Compound  Space group  System  Method  Remark  Result
Rh2ZnIn  P4/mmm  +1% biaxial strain in the (110) plane  HSE06  -  lowest q = 0 optical phonon frequency ν_opt (minus sign if imaginary) 125.6 cm⁻¹
SnAg2GeAs2  P1  lattice parameters set to Au2SnGeAs2 values  HSE12  -  calculated E_gap 0.00 eV
Li2KCsTe2  P-3m1  -  PBEsol  -  heat of formation -1.01 eV atom⁻¹
Ag3Ti  P6_3/mmc  -  PBEsol  -  magnetic moment 0.22 μ_B/atom
Cu2RbCs3As2  Pm  -  r2SCAN+D3(BJ)  -  direction-averaged hole mass mh (harmonic mean) 1.156 m_e
SrMg2Hf2O7  I4/mmm  -  DD-RSH-CAM  -  calculated E_gap 6.96 eV
CaMg2In2N4  Cm  -  PBEsol  -  lowest q = 0 optical phonon frequency ν_opt (minus sign if imaginary) 74.38 cm⁻¹
Cu2SrSiS4  I-42m  -  SOGGA  -  conduction-band effective mass 0.25 m_e
CuPtMg4Ge2  P-6m2  -  PBEsol  -  heat of formation -0.31 eV atom⁻¹
Ga2Fe2YC  P4/mmm  (001)-plane biaxial strain: -3%  PET-OMat-S (machine-learned potential)  without LO-TO splitting  highest phonon wavenumber at q = 0 (without LO–TO splitting) 636 cm⁻¹
Ti2SeS  Imma  lattice parameters set to Zr2SeS values  BEEF-vdW  doubtful  density of states within about 0.2 eV of the Fermi energy 1.039 states/eV per atom
HfAs2  P4/nmm  -  PBEsol  -  density of states within about 0.2 eV of the Fermi energy 0.304 states/eV per atom
AuSb  Cmcm  -  PBEsol  without LO-TO splitting  highest phonon wavenumber at q = 0 (without LO–TO splitting) 164 cm⁻¹
IrScMgSi  F-43m  -  HSE06  -  calculated E_gap 1.27 eV
MgCs2I2Cl2  I4/mmm  -  PBEsol  -  direction-averaged optical dielectric constant 3.284; orientationally averaged refractive index in the long-wavelength limit 1.812; Δn (ne − no) 0.012
PbHgCu2Se4  I-42m  -  optPBE-vdW  -  calculated E_gap 0.00 eV
AgPtZr  I4mm  -  MACE-MPA-0 (machine-learned potential)  -  cell volume per atom 18.7 Å³/atom
Cs2O8IBr  I-4m2  +1.5% biaxial (001) strain at constant perpendicular cell length  r2SCAN  -  calculated minimum direct band gap 3.337 eV
Cd6Se5Te  P3m1  -  PET-MAD-S 1.6 (machine-learned potential)  -  directionally averaged lattice thermal conductivity κL at 300 K 3.946 W/(m·K); phonon thermal conductivity κph in the plane normal to c at 300 K 3.876 W/(m·K); κL along the c axis at 300 K 4.084 W/(m·K); κl,avg (300 K, no isotope scattering) 4.020 W/(m·K)
IrRuMnNb  F-43m  -  HSE06  -  density of states within about 0.2 eV of the Fermi energy 0.119 states/eV per atom; spin polarization near the Fermi level -12.43 %; shear modulus (VRH average) 119.7 GPa; E_VRH 308.2 GPa; elastic modulus C11 373.3 GPa; elastic modulus C12 176.4 GPa
fluorite-type In2Au  -  uniaxially strained by +1.5% along [110], zero transverse strain  HSE06  without LO-TO splitting  highest phonon wavenumber at q = 0 (without LO–TO splitting) 115 cm⁻¹
TiSnGe2Te2  P4mm  uniaxial [001] strain of -1.2%  HSE06  without LO-TO splitting  highest phonon wavenumber at q = 0 (without LO–TO splitting) 232 cm⁻¹
PtSSe  C2/m  (100)-plane biaxial strain: -1.2%  rev-vdW-DF2  -  cell volume per atom 21.3 Å³/atom
HgCd2Mg2S5  Imm2  -  r2SCAN  -  cell volume per atom 24.4 Å³/atom